## (100) ZnHg₄Se₂Te₃ surface [Imm2], 6.6 Å slab
r2SCAN results
computed Eg^dir: 0.877 eV

## (100) Be₂CaN₂ surface [I4/mcm], 8.3 Å slab
GW (G0W0@PBE) results
computed Eg^dir: 3.553 eV

## (112̄0) Lu₂O₂Se surface [P3̄m1], 3.7 Å slab
HSE12 results
computed Eg^dir: 3.472 eV

## In2GaAs3 [Cmc21]
GW (G0W0@r²SCAN) results
computed Eg^dir: 0.602 eV